Compound & Space group & System & Method & Remark & Result \\
\hline
gas-phase abstraction Ru(CH2CHCHCH2)(PhEt) + CH3 → Ru(cyclo[C(CHCH3)CHCHCHCHCH])(CH2CHCHCH2) + CH4 & - & PhEt: ethylbenzene & ωB97M-V//ωB97X-D3(BJ) & this method missed its lab check on transition metals' reaction enthalpies & Δ_rH(298 K) -61.3 kJ/mol; Gibbs free energy of reaction at 100 °C and 1 bar -60.3 kJ/mol; Gibbs free energy of reaction at 200 °C and 1 bar -60.1 kJ/mol; Gibbs free energy of reaction at 300 °C and 1 bar -59.9 kJ/mol; Gibbs free energy of reaction at 400 °C and 1 bar -59.7 kJ/mol \\
gaseous Ti(NEt2) & - & name: (diethylamido)titanium & r2SCAN-D4//ωB97X-D3(BJ) & not checked against measurements; a ground state's spin is unsure; not a one-electron transition, so may not be a spectrum's first strong band & vertical IE 5.84 eV \\
hcp Ru(0001) / 2 atomic planes of hcp Ti(0001) / hcp Ru(0001) junction & - & films in order from the bottom, supercell of 16/13/16 surface cells, strained ≤ 1.5% to match, close-packed rows of each film at 14° then 14° to those of the film below & LAK + Landauer transport & the same calculation in r2SCAN missed its lab check on sharp joins of pure metals; an idealized interface; a layer is distorted or partly rebuilt & specific resistance 1.12 fΩ m²; electron reflection coefficient R (mean) 65.4 %; Landauer conductance divided by cross-sectional area 0.5837 ×10¹⁵ S/m² \\
N2O adsorbed on Ru(0001) precovered with 1.3 hfac per nm² & - & 1.59 nm² cell, hfac: hexafluoroacetylacetonate & RPBE//rev-vdW-DF2 & the same calculation in rev-vdW-DF2 missed its lab check on clean surfaces & adsorption energy E_ads (negative = bound) -0.11 eV \\
zircon-type hafnium silicate & - & Hf-site Mo & DD-RSH-CAM & - & nearest-neighbor Mo-O distance (charge state +2) 1.96 Å; magnitude of the Mo displacement from its lattice site for defect charge +2 0.00 Å; nearest-neighbor Mo-O distance (charge state +1) 2.06 Å; magnitude of the Mo displacement from its lattice site for defect charge +1 0.00 Å; nearest-neighbor Mo-O distance (charge state 0) 2.04 Å; magnitude of the Mo displacement from its lattice site for defect charge 0 0.19 Å \\
SnNi₂Lu₆ & Immm & structure optimized with r2SCAN, axes chosen so that c > b > a & r2SCAN & - & product of bulk resistivity and electron mean free path for current along a, with constant mean free path 38.2 ×10⁻¹⁶ Ω m²; ρλ along the b axis at constant λ 44.3 ×10⁻¹⁶ Ω m²; product of bulk resistivity and electron mean free path for current along c, with constant mean free path 46.0 ×10⁻¹⁶ Ω m²; ρ·λ (constant-MFP model, with ρ taken as 3/Tr σ) 42.6 ×10⁻¹⁶ Ω m² \\
gaseous ReOCl3⁺ & - & cation of: trichlorooxorhenium & ωB97M-V//ωB97X-D3(BJ) & - & GS spin multiplicity 2 \\
reaction Ti(cyclo[CCHCHCHCH])(Cp)* → Ti(Cp)* + cyclo[CCHCHCHCH]* on Si-terminated C49-TiSi2(021) (axes a < c < b) & - & - & RPBE//rev-vdW-DF2 & the surface itself rearranges & activation energy from the adsorbed reactant 1.12 eV \\
Ru adatom on Mg(0001) & - & - & transition-state theory on PBEsol with r2SCAN+rVV10's prefactor & the same calculation in r2SCAN+rVV10 missed its lab check on barriers; the adatom is metastable, as it's lower once it enters or rearranges the surface; functionals disagree on its spin; only a scale, as the barrier is under 3 kT & hopping rate per path in the easiest direction at 100 °C 1.3e+11 s⁻¹; hopping rate per path in the easiest direction at 250 °C 3.1e+11 s⁻¹; hopping rate per path in the easiest direction at 400 °C 4.9e+11 s⁻¹ \\
the reaction N2* → 2 N* on Ir(111) precovered with 13.6 F per nm² & - & 1.03 nm² cell & optB88-vdW//rev-vdW-DF2 & the same calculation in rev-vdW-DF2 missed its lab check on clean surfaces' barriers; the barrier may be too high, as the path starts above the reactants' lowest state & activation energy from the adsorbed reactant 3.76 eV; E_a,rev (from separately adsorbed products) 0.91 eV; energy of the activated complex relative to the reactant in the gas phase 2.72 eV; change in transition-state energy from the clean surface, with both energies relative to the gas 0.78 eV \\
adsorbed CH₃N(CH)CH₂ on Mo(110) & - & - & rev-vdW-DF2 & this method missed its lab check & E_f [CH₄(g)/NH₃(g)/H₂(g) reference] 1.93 eV \\
solid Ge3NH9 (SMILES [GeH3][N]([GeH3])[GeH3]) & - & P1̄ molecular solid, 2 f.u. in each primitive cell, hypothetical packing borrowed from the analogous silicon compound & PBE0-D4//rev-vdW-DF2 & the same calculation in rev-vdW-DF2 missed its lab check on differences between like compounds; melting and decomposition are ignored & log10 VP (Pa, -125 °C) -6.5; log10 VP (Pa, -75 °C) -1.1; log10 VP (Pa, -25 °C) 2.1; log10 VP (Pa, 25 °C) 4.2; T_subl at p_sat = 1 Torr 249 K \\
bare TiN(100) & - & MoOF4 adsorbed, 1.16 nm² cell & transition-state theory on r2SCAN+rVV10 & not checked against measurements & Arrhenius activation energy E_a,des for desorption of the intact molecule, T = 250 °C 5.18 eV; log10(A_des / s⁻¹) for molecular desorption at 250 °C 18.0; decadic logarithm of the molecular desorption rate constant in s⁻¹ at 150 °C -43.7; decadic logarithm of the molecular desorption rate constant in s⁻¹ at 250 °C -31.9; decadic logarithm of the molecular desorption rate constant in s⁻¹ at 350 °C -23.9; decadic logarithm of the molecular desorption rate constant in s⁻¹ at 450 °C -18.1 \\
the product complex of the gas-phase ligand exchange Nb(CH3)3Cl2 + AlH3 → NbH(CH3)3Cl + AlH2Cl & - & singlet & PW6B95-D3(BJ)//ωB97X-D3(BJ) & not checked against measurements & enthalpy minus the summed enthalpies of the isolated reactants, all at 298 K -124.2 kJ/mol \\
aluminum & Fm3̄m & O interstitial & LAK + defect scattering theory & - & residual resistivity per atomic percent in the dilute limit 3.23 μΩ cm per at.% \\
bare amorphous Al2O3 & - & full inhibitor layer of aniline (bound by aniline → C6H6N* + H*), 1.11 nm² cell, 2.7 molecules per nm² & ωB97M-V//r2SCAN+rVV10 & r2SCAN+rVV10 missed its lab check on layers' densities and losses; one patch of a glass that a learned potential made & mean energy of reaction per molecule -1.56 eV; reaction energy for returning the most weakly bound molecule to the layer -1.28 eV \\
homogeneous gas reaction in which Ni(CO)₃ oxidatively adds H₂ to afford NiH₂(CO)₃ & - & - & transition-state theory with Eckart tunneling on r2SCAN-D4//ωB97X-D3(BJ) & the same calculation in ωB97M-V missed its lab check on rates; may be far slower at low pressure & log₁₀ of the rate coefficient in cm³ molecule⁻¹ s⁻¹ at 100 °C in the high-pressure limit -30.6; log₁₀ of the rate coefficient in cm³ molecule⁻¹ s⁻¹ at 200 °C in the high-pressure limit -26.6; log₁₀ of the rate coefficient in cm³ molecule⁻¹ s⁻¹ at 300 °C in the high-pressure limit -24.0; log₁₀ of the rate coefficient in cm³ molecule⁻¹ s⁻¹ at 400 °C in the high-pressure limit -22.1 \\
reactant-side complex (gas-phase ligand exchange, MoO₂F₂ + Al(C₂H₅)₃ → MoO₂(C₂H₅)F + Al(C₂H₅)₂F) & - & S = 0 & PBE0-D3(BJ)//ωB97X-D3(BJ) & not checked against measurements & enthalpy minus the summed enthalpies of the isolated reactants, all at 298 K -57.9 kJ/mol \\
MoP & P-6m2 & Ru migration by the interstitial mechanism & PBEsol on r2SCAN geometries & not checked against measurements & migration energy in the (001) plane 1.61 eV; barrier to long-range 3D migration 1.83 eV; formation energy of the highest transition state for Ru migration, referenced to bulk Ru 7.21 eV \\
pristine NiAl(110) & - & C atom (bonded to 2 H and 2 C; one of 2 alike) of intact adsorbed BuSH, surface coverage 1.08 nm⁻² & r2SCAN ΔSCF on r2SCAN+rVV10 geometries & not checked against measurements & initial-state part of the C 1s shift (relative to C bonded to 2 H and 2 C in gaseous BuSH, 1.52 and 1.53 Å from its heavy neighbours, after adding the adsorbate-free surface's work function) 0.83 eV \\
hafnia & Pca2₁ & Pd interstitial, most stable configuration on the diffusion path & PBEsol & a rival form or path lies close; not checked against measurements & minimum principal component of the elastic dipole tensor, charge state +2, Fermi level at the valence band maximum (positive for expansion) 16.4 eV; median eigenvalue of P_ij for q = +2 and E_F = E_v (positive = lattice expansion) 19.5 eV; elastic dipole tensor, max. principal value (q = +2, E_F at VBM, > 0 for expansion) 32.9 eV \\
O-vacancy defect in an a-In-Ga-O film composition of In:Ga = 1:1 (atomic) & - & 180-atom model no. 1 & HSE06 + transition-state theory with r2SCAN prefactors & a learned potential made the glass; not checked against measurements & log10 of the defect diffusion coefficient in cm²/s for charge state +2 at 100 °C -21.4; log10 of the defect diffusion coefficient in cm²/s for charge state +2 at 200 °C -17.2; log10 of the defect diffusion coefficient in cm²/s for charge state +2 at 300 °C -14.5; log10 of the defect diffusion coefficient in cm²/s for charge state +2 at 400 °C -12.6 \\
Rh substituted at the Ti position in non-crystalline Ti₄₂Si₈N₅₀ & - & mean value over the sites sampled & r2SCAN & not checked against measurements; a learned potential made the glass; some hops don't start from their lowest state; some hops differ from the host atom's; other atoms move most in some hops; sites were chosen for an easy hop of the host's atom & vacancy-mechanism activation energy referenced to Ti self-diffusion, ΔE_m − E_b with E_b positive for attraction 0.19 eV \\
amorphous ZrO₂ network & - & one Kr atom, at the bottleneck of one simulation cell, within a ring of 5 Zr and 5 O, centered 1.78 Å from the nearest atom of the unperturbed glass, shortest contact Kr···O 2.50 Å & r2SCAN on r2SCAN+rVV10 geometries & not checked against measurements; a learned potential made the glass; bonds of the glass change; a lower path may be missing & permeation activation energy E_P (maximum along the most favorable pathway through the glass, measured from the free gas) 6.90 eV; diffusion energy barrier ΔE_diff (top of the easiest pathway through the glass, with the lowest-energy site as zero) 4.56 eV \\